Compound, Space group, Case, measured, Theory, Result
TaAlSi, Fdd2, -, -, r2SCAN meta-GGA, incompressibility 170 GPa
LiInS2 (lithium indium sulfide), Pna21, -, -, PBE0, formation energy -1.09 eV atom⁻¹
Li2SrCu2N2, P4/mbm, -, -, "r2SCAN, with faces that a learned potential relaxed and DFT didn't", energy of formation of a 5 nm nanocrystal based on surface slabs optimised with an ML potential instead of DFT -0.313 eV atom⁻¹
SrAl2ThO6, Cmcm, -, -, r2SCAN meta-GGA, clamped-ion permittivity ε∞ computed with the r2SCAN functional 4.08
Ho2Pt, Pnma, (010) surface, -, DFT (PBEsol), surface energy γ 1.21 J/m2
Ta2W6CoAl, P2/m, -, -, r2SCAN meta-GGA, incompressibility 256 GPa
CsZr2Au3Ga3, P-6m2, -, -, r2SCAN+rVV10, net spin moment 0.00 Bohr magnetons per atom
Sc6Nb2C7, P4332, interstitial hydrogen atom, -, r2SCAN meta-GGA, E_bind (single H interstitial) 1.31 eV; effective volume of one added hydrogen atom -4.0 Å^3; Δμ_tot of the cell upon incorporation of a single H atom 0.00 μB
Sb8O9, R3m, neutral antimony vacancy, -, r2SCAN+rVV10, vacancy-induced Δμ_tot 1 μB
ZnAl2SiP4, I-42m, -, -, r2SCAN meta-GGA, clamped-ion permittivity ε∞ computed with the r2SCAN functional 8.32
delafossite CuAlO2, R-3m, -, density 5.06 g/cm³ (delafossite), r2SCAN meta-GGA, D_calc 5.14 g/cc; energy relative to the most stable decomposition products -27 meV/atom; cohesive energy Ec 5.58 eV atom⁻¹
La3AlC, Pm-3m, -, -, r2SCAN+rVV10, D_calc 5.38 g/cc; energy relative to the most stable decomposition products 41 meV/atom; cohesive energy Ec 5.11 eV atom⁻¹; D(EF) 0.62 per eV per atom
LiY2I3, I4/mmm, -, -, r2SCAN+rVV10, net spin moment 0.00 Bohr magnetons per atom
Zn5Re2N8, P-4, -, -, r2SCAN meta-GGA, G 55 GPa; Young modulus 142 GPa
RbKLa2S4(110), Pnma, -, -, r2SCAN+rVV10, surface energy γ 0.66 J/m2
calcite-type ferric borate, R-3c, -, -, r2SCAN meta-GGA, net spin moment 0.00 Bohr magnetons per atom